Calculated properties

initially bare monoclinic HfO2(-111), then modified (added HBr: 6.9 per nm²), recoil ejection of HBr from the surface, kick along the outward normal to the group HBr as a whole, which has no covalent bonds to the surface and whose Br is outermost, 1.31 nm² cell at 0 K, one trajectory after a recoil of 0.3131 eV by r²SCAN molecular dynamics -> HBr kinetic energy perpendicular to the surface at 61.3 fs 0.25 eV, HBr kinetic energy perpendicular to the surface at 131.8 fs 0.17 eV, HBr kinetic energy perpendicular to the surface at 220.3 fs 0.11 eV
MoS₂, S primary knock-on atom (PKA), 2H, bonded to 3 Mo, 150 atoms at 0 K, r2SCAN+rVV10 lattice, kick [0.8 -1 0.2 -0.14], 60° off bond, 1.4 Å impact parameter with the S atom 2.8 Å ahead by r²SCAN molecular dynamics -> maximum kinetic energy of any atom other than the PKA at a recoil energy of 6.91 eV 1.2 eV, maximum kinetic energy of any atom other than the PKA at a recoil energy of 8.29 eV 0.9 eV, maximum kinetic energy of any atom other than the PKA at a recoil energy of 9.95 eV 0.6 eV, maximum kinetic energy of any atom other than the PKA at a recoil energy of 11.9 eV 1.1 eV, maximum kinetic energy of any atom other than the PKA at a recoil energy of 13.1 eV 0.7 eV, maximum kinetic energy of any atom other than the PKA at a recoil energy of 14.3 eV 1.0 eV
porous organosilicate glass (SiCOH) with a CH3:Si ratio of 2:3 (Si₂₇C₁₈O₄₅H₅₄ model), reaction Si-CH3 + H2S → Si-SH + CH4 of one molecule with one Si-CH3 bond, for one representative 1.84 Å Si–C bond, attacked Si coordinated by 3 O and 1 C, leaving C by 3 H and 1 Si, at 110°, 111° and 111° to the breaking bond by r²SCAN+rVV10 (remark: this method missed its lab check on reaction energies; the glass is a bond-switching model) -> energy of reaction (referenced to the free gas and pristine glass, with the byproduct desorbed to the gas phase, negative when favorable) -0.65 eV
interstitially incorporated Ti in amorphous Al₂O₃, charge state q = +1, lowest-energy site per supercell, averaged over supercells by r²SCAN (remark: this method missed its lab check; a learned potential made the glass; charge or spin leaves the guest in some cells) -> minimum interatomic distance to Ti 2.04 angstrom
amorphous mixed oxide of indium, gallium and zinc in the atomic proportions 10:1:1, O atom (bonded to 3 In; 1.73 Å from the defect) at interstitial H (charge -1; as a hydroxyl; nearest metals In at 2.7 Å, In at 2.8 Å, In at 2.8 Å, In at 3.0 Å and In at 3.0 Å) by r²SCAN (remark: such values missed their lab check; a learned potential made the glass; metals trap two of the electrons, and in HSE06 such forms are almost never as stable as charge +1; includes a lasting rearrangement of the glass) -> ¹⁷O quadrupolar coupling constant C_Q 3.20 MHz, η (EFG) 0.25
1 ML H(fcc)/Ru(0001), C atom (in C8H23N2Si; bonded to 3 H and C; 4.0 Å above the adsorbate-free surface's top heavy atom; one of 2 alike) of reacted SiH2(NEt2)2 (turned into C8H23N2Si (with H from the slab, on Ru)), areal coverage of 0.63 per square nanometer by RPBE ΔSCF on r²SCAN+rVV10 geometries (remark: not checked against measurements; other products may be lower; the hole is probably overscreened in this small cell) -> core-level C 1s binding-energy shift (relative to C bonded to 3 H and C in gaseous SiH2(NEt2)2, after adding the adsorbate-free surface's work function) 0.49 eV
vitreous Y₂O₃, reaction Y-O + NH3 → Y-NH2 + H-O of one molecule with one Y-O bond, for a single typical 2.44 Å bond, target Y 6-fold coordinated by O, leaving O 4-fold by Y at 100°, 106° and 142° to the bond by transition-state theory on r²SCAN+rVV10 (remark: not checked against measurements; a learned potential made the glass; other bonds change too; may be several orders of magnitude too high; the search is unsure in glasses with a metal; the attacked bond doesn't fully break; counted from a lower form of the glass; no tunnelling or back reaction) -> log10 of the rate in s⁻¹, normalized per bond, at the equilibrium gas loading for 1 bar and 25 °C -19.5
the first transition state in the aqueous cleavage of the B-O bond of B(OH)2-OSi(OH)3 (a cluster model of borosilicate glass) by HF, 2 further explicit waters, etchant at 1 mol/L, associative path; at this point: B-F forms and H transfer by B3LYP-D4/C-PCM -> r(B–O_leaving) 1.401 angstrom, imaginary frequency (absolute value) 373 cm⁻¹, incipient B–F bond length 1.880 angstrom, attack angle relative to the bond to the leaving group 100 degrees
H-covered Rh(100) surface (atomic H adlayer), periodic surface cell of 1.16 square nanometres by r²SCAN+rVV10//rev-vdW-DF2 -> mean energy of formation per adsorbate from H₂(g) at 0.9 per nm² -0.64 eV, mean energy of formation per adsorbate from H₂(g) at 2.6 per nm² -0.65 eV, mean energy of formation per adsorbate from H₂(g) at 5.2 per nm² -0.65 eV, mean energy of formation per adsorbate from H₂(g) at 7.7 per nm² -0.63 eV, mean energy of formation per adsorbate from H₂(g) at 10.3 per nm² -0.62 eV, mean energy of formation per adsorbate from H₂(g) at 13.8 per nm² -0.62 eV
amorphous-phase In₂O₃, In atom (bonded to 5 O at 2.09 to 2.23 Å) (the lower in coupling of 2 such), non-defective cell, melt-quench realization 7 by LAK on r²SCAN geometries (remark: such values missed their lab check, which had only other elements; a learned potential made the glass) -> C_Q(¹¹⁵In) -168 MHz
Sn-doped GaSb (F-43m, 2.7×10²⁰ cm⁻³, 1.56% of Ga sites substituted), neutral dopants in a periodic supercell, lattice constants fixed at the undoped r2SCAN+rVV10 values, without SOC by TASK on r²SCAN geometries (remark: not checked against measurements) -> VBM shift upon doping, with host-core alignment -0.023 eV, VBM spectral weight 100 %, VBM weight on Sn 0.3 %, dopant-induced CB edge shift (host-core reference) -0.066 eV, CBM spectral weight 83 %, CBM weight on Sn 4.2 %
oxygen vacancy with incorporated sulfur near the interface between amorphous Al₂O₃ and the amorphous InGaZnO₄ beneath it, within non-crystalline Al₂O₃, 0.6 Å from interface no. 1 by r²SCAN (remark: one site in one model; shallow levels aren't counted; the passivant doesn't stay bonded at the defect; includes a wider rearrangement of the stack; a more oxidized form may be more stable; its depth differs with its charge) -> most stable defect charge state with the Fermi energy at the amorphous InGaZnO₄ valence-band edge 6 e
monoclinic ZrO₂(1̄11) with a bridging hydroxyl coverage of 4.5 OH/nm², reaction O-H* + AlMe2Cl → O-AlMeCl* + CH4 (first ligand exchange), 1.33 nm² simulation cell by transition-state theory on rev-vdW-DF2//r²SCAN+rVV10 (remark: r2SCAN+rVV10 missed its lab check on barriers; a lower path may exist) -> log k (base 10, s⁻¹) referenced to the adsorbed state, T = 100 °C 3.7, log k (base 10, s⁻¹) referenced to the adsorbed state, T = 200 °C 5.5, log k (base 10, s⁻¹) referenced to the adsorbed state, T = 300 °C 6.7, log k (base 10, s⁻¹) referenced to the adsorbed state, T = 400 °C 7.5
ZrS₂ [P3̄m1, no. 164], 1T, tension along [0001], other stresses relaxed by rev-vdW-DF2 -> true axial stress σ_t under 11.1% tensile strain 1.63 GPa, true axial stress σ_t under 12.5% tensile strain 1.61 GPa, true axial stress σ_t under 15% tensile strain 1.56 GPa
amorphous oxide of Ga and Zn in the atomic ratio 1:1, O atom (neighbours Ga at 1.82 Å (which has 4 O), Ga at 1.93 Å (5 O), Zn at 2.01 Å (4 O); 1.91 Å from the defect) at an O vacancy (charge +2; the missing O was bonded to 2 Ga and 1 Zn; nearest metals Zn at 2.1 Å, Ga at 2.1 Å, Ga at 2.5 Å, Ga at 3.1 Å and Ga at 3.7 Å) by r²SCAN with half a core hole (remark: such values missed their lab check; a learned potential made the glass; includes a lasting rearrangement of the glass) -> E_onset(with defect) − E_onset(without defect) for the same atom's O K-edge absorption -0.14 eV, change in oxygen K-edge X-ray absorption centroid energy from that of the same atom without the defect 0.06 eV
GaAs, C at the As position paired with interstitial Li, charge 0, atom: Li with 1 C at 2.21 Å, 3 As at 2.49 Å and 6 Ga at 2.62 to 2.95 Å, part of the defect by PBEsol ΔSCF on r²SCAN geometries (remark: such values missed their lab check, which had only other elements; one k-point can split like atoms by about 0.3 eV; less sure, as charge may have moved towards the hole) -> Li 1s core-level binding energy shift relative to substitutional Li on the Ga site in charge state -2 2.33 eV
MgO [Fm-3m], Ni on Mg's site, in its lowest form at each charge by DD-r²SCAN (remark: not checked against measurements) -> (+1/0) defect level above the top of the valence band 1.51 eV, pressure coefficient of the (+1/0) transition level relative to the valence band maximum 10 meV/GPa, d[E_C − ε(+1/0)]/dP 55 meV/GPa
amorphous In-Ga oxide (In:Ga = 1:5), Ga atom (with a share of the trapped electrons; neighbours O at 1.94, 1.98, 2.04 and 2.10 Å; nearest metal Ga at 2.55 Å; 1.72 Å from the defect) at an O vacancy (charge 0; the missing O was bonded to 3 Ga; nearest metals Ga at 1.4 Å, Ga at 1.7 Å, Ga at 2.8 Å, Ga at 3.1 Å and Ga at 3.3 Å) by r²SCAN (remark: not checked against measurements; a learned potential made the glass; includes a lasting rearrangement of the glass; with the core hole its sign may differ) -> initial-state Ga 1s binding energy relative to the average for gallium in the defect-free film 0.33 eV, initial-state gallium 1s core-electron binding energy minus that of the same atom without the defect 0.03 eV
CoSi [P213], B20 structure, in shear on (001) along [010], other stresses relaxed by r²SCAN -> shear force per unit deformed area at 1.4% shear strain 1.90 GPa, shear force per unit deformed area at 3.5% shear strain 4.70 GPa, shear force per unit deformed area at 7% shear strain 9.13 GPa, shear force per unit deformed area at 10.5% shear strain 13.0 GPa, shear force per unit deformed area at 14% shear strain 15.9 GPa, shear force per unit deformed area at 15.8% shear strain 16.7 GPa
amorphous oxide of Ga and Zn in the atomic ratio 5:1, Ga atom (bonded to 4 O; to 5 O without the defect; 2.38 Å from the defect) at an O vacancy (charge +2; the missing O was bonded to 3 Ga; nearest metals Ga at 2.2 Å, Ga at 2.3 Å, Ga at 2.4 Å, Ga at 2.9 Å and Ga at 3.3 Å) by LAK on r²SCAN geometries (remark: such values missed their lab check; a learned potential made the glass) -> ⁷¹Ga quadrupolar coupling constant C_Q 15.0 MHz
wet-etch step in which aqueous HF₂⁻ breaks the Sn-O bond of the SnO₂ cluster model SnF₃-OSn(OH)₃, 3 additional explicit water molecules, 1 M etchant, pathway in which the metal first binds the incoming group by ωB97M-V/C-PCM//B3LYP-D4 (remark: this method missed its lab check; the change with temperature is unreliable; the metal has fewer neighbors than in many solids, so may react far more easily than its film; the metal may hold too few waters; ωB97M-V's barriers on metals are below measured ones; forms with a further bridge, which can be much lower, were left out) -> per-bond log10 TST rate (rate in s⁻¹) for 1 M etchant at T = 80 °C 1.0
4H-SiC [P63mc], C on Si's site next to vanadium (V, which isn't a vacancy) on Si's site, 4H polytype, charge 0, C1 symmetry, local vibrational mode: the 5th highest of 6, mostly of atoms other than the defect's C, in a phonon gap by r²SCAN (remark: its lab check passed, but had no case like this) -> harmonic vibrational frequency shift on substituting ¹³C for the defect's ¹²C -1.0 cm⁻¹, harmonic isotopic shift Δν relative to ¹²C on ¹³C labeling of a single site 1.69 Å from the C of the defect -12.3 cm⁻¹
β-Si₃N₄(0001) (NH₂: 6.0 nm⁻², NH: 6.0 nm⁻²), gain peak (mostly the symmetric N-H stretch of weakly hydrogen-bonded NH2 bonded to Si) in the infrared difference spectrum (after less before, reacting groups only, field normal to the surface, 20 cm-1 line width) of the step N-H* + SiMe3Cl → N-SiMe3* + HCl, slab model with a cell area of 1.5 nm² by r²SCAN+rVV10 (remark: such values missed their lab check in r2SCAN+rVV10; the product may have lower forms) -> ω_harm 3515 cm⁻¹
reaction Ti(CH3CH(CH3)O)4* → Ti(CH3CH(CH3)O)3(CH3C(CH3)O)* + H* on Si-terminated C54-TiSi2(111) precovered with 7.7 Cl per nm², periodic surface cell of 1.82 square nanometres by rev-vdW-DF2 (remark: this method missed its lab check on clean surfaces' barriers; the surface itself rearranges; the layer rearranges into a higher form than its reference, and a lower one may exist; may include a further rebuilding of the surface; it binds differently on the clean surface) -> transition-state destabilisation relative to the clean surface, both energies referenced to the gas (positive = less stable) 1.40 eV